Simulation summary

Crystal & Case & Method & Shortest bond length from Fe to ammonia [Å] & Longest bond length from Fe to ammonia [Å] & Shortest bond length from Fe to water [Å] & Longest bond length from Fe to water [Å] \\
\hline
[Fe(NH3)3(H2O)3]²⁺ in aqueous solution & octahedral, quintet & B3LYP-D4/C-PCM with no outer waters & 2.177 & 2.194 & 2.223 & 2.235 \\